Computed values

| Compound | System | Theory | Remark | Result |
|---|---|---|---|---|
| non-crystalline In–Ga–Zn oxide with [In]:[Ga]:[Zn] = 1:2:1 | O atom (bonded to 2 In and 2 Ga; 3.64 Å from the defect) at interstitial H (charge +1; as a hydroxyl; nearest metals Ga at 2.3 Å, In at 2.6 Å, Ga at 2.8 Å, Ga at 2.8 Å and Ga at 2.9 Å) | r²SCAN | such values missed their lab check; a learned potential made the glass | nuclear quadrupole coupling constant C_Q of ¹⁷O 1.81 MHz; quadrupolar asymmetry parameter η_Q 0.84 |
| amorphous indium-gallium oxide (3:1 In:Ga) | O atom (bonded to 2 In and 1 Ga at 1.80 to 2.34 Å), defect-free, quenched sample 5 | HSE06 on r2SCAN geometries | such values missed their lab check; a learned potential made the glass; the sign means little, as η is near 1 | nuclear quadrupole coupling constant C_Q of ¹⁷O 3.63 MHz |
| non-crystalline In–Ga–Zn oxide with [In]:[Ga]:[Zn] = 2:3:1 | O atom (bonded to 1 In and 2 Ga; 2.65 Å from the defect) at an O vacancy holding one H (charge -1; as H on metal; the missing O was bonded to 1 In and 2 Ga; nearest metals Ga at 1.7 Å, In at 1.8 Å, Ga at 2.1 Å, Ga at 3.0 Å and Ga at 3.5 Å) | LAK on r2SCAN geometries | such values missed their lab check; a learned potential made the glass; the structure isn't a minimum in HSE06; metals trap two of the electrons, and in HSE06 such forms are almost never as stable as charge +1; includes a lasting rearrangement of the glass | nuclear quadrupole coupling constant C_Q of ¹⁷O 4.76 MHz |
| amorphous In-Ga-Zn oxide (In:Ga:Zn = 2:1:3) | O atom (bonded to 3 In and 1 Zn; 2.75 Å from the defect) at interstitial H (charge -1; as H on metal; nearest metals In at 1.9 Å, In at 2.0 Å, In at 3.0 Å, Zn at 3.5 Å and Zn at 3.6 Å) | HSE06 on r2SCAN geometries | such values missed their lab check; a learned potential made the glass; usually not the lowest form at this charge; includes a lasting rearrangement of the glass; the sign means little, as η is near 1 | nuclear quadrupole coupling constant C_Q of ¹⁷O -4.74 MHz |